{"formula": "C₁₀H₁₀F₆ClN₂P", "sg": "C2/m", "xc": "HSE06+D3", "average distance from the Cl site to its 2 nearest neighbors [Å]": 1.950}
{"formula": "SnHfBr₆ (tin hafnium bromide)", "sg": "C2/m", "xc": "rev-vdW-DF2", "lowest zone-center optical phonon frequency (negative if imaginary) [cm^-1]": 31.48}
{"formula": "Ti₆Ge₂Pt", "sg": "P-62m", "case": "in the unit cell of Ti₆Ge₂Si", "xc": "HISS+SOC", "average DOS within approximately ±0.2 eV of the Fermi level [states/eV per atom]": 0.820}
{"formula": "La₄GePTe₂", "sg": "Imma", "case": "Imma-ordered, unlike-pair fraction 62%", "xc": "MACE-MPA-0 (machine-learned potential)", "V/N [A^3/atom]": 32}
{"formula": "CuSb₂PtO₆", "sg": "R3", "xc": "MACE-MPA-0 (machine-learned potential)", "lowest zone-center optical phonon frequency (negative if imaginary) [cm^-1]": 78.49}
{"formula": "Mg₃Zr₄Al intermetallic", "sg": "P4/mmm", "xc": "r²SCAN", "elastic stiffness constant C33 [GPa]": 93.80, "elastic stiffness constant C44 [GPa]": 66.70, "ν (Hill average)": 0.337}
{"formula": "MgCdZn₂TeSe₃", "sg": "Pm", "xc": "SevenNet-0 (machine-learned potential)", "enthalpy of formation [eV per atom]": -0.7}
{"formula": "Kr", "sg": "Fm-3m", "case": "at 1 GPa", "experimental value": "Kr (solid, Fm-3m) at ambient pressure: band gap = 11.6 eV (single crystal)", "xc": "r²SCAN+D3(BJ)", "theoretical E_g (direct) [eV]": 8.142}
{"formula": "AuAg₂Te₂ (gold silver telluride)", "sg": "C2/m", "case": "(010)-plane biaxial strain: +2.4%", "xc": "HSE", "average DOS within approximately ±0.2 eV of the Fermi level [states/eV per atom]": 0.143}
{"formula": "AgZrBi₂Te₄ (silver zirconium bismuth telluride)", "sg": "P2/m", "case": "at p = 2 GPa", "xc": "GGA-PBEsol", "theoretical bandgap [eV]": 0.0}
{"formula": "Ba3Zn2Sn4", "sg": "C2/m", "case": "+1% biaxial strain in the (001) plane", "xc": "HSE", "average DOS within approximately ±0.2 eV of the Fermi level [states/eV per atom]": 0.179, "strain energy [meV atom⁻¹]": 1.698, "average in-plane stress (tensile positive) [GPa]": 0.851}
{"formula": "InTe", "sg": "Fm-3m", "xc": "HSE03", "average DOS within approximately ±0.2 eV of the Fermi level [states/eV per atom]": 0.457, "average Fermi velocity [10⁵ m/s]": 10.07}
{"formula": "SrSbAsO₆", "sg": "P-31m", "xc": "r²SCAN", "V/N [A^3/atom]": 14}
{"formula": "Zr2TiWSi4", "sg": "Pm", "xc": "r²SCAN", "V/N [A^3/atom]": 16}
{"formula": "Hg₂Be₂SeTe₃", "sg": "P3m1", "xc": "HSEsol", "theoretical bandgap [eV]": 0.4}
{"formula": "Mg₂TaO₃ (magnesium tantalum oxide)", "sg": "P-3m1", "xc": "HSE", "theoretical bandgap [eV]": 0.0}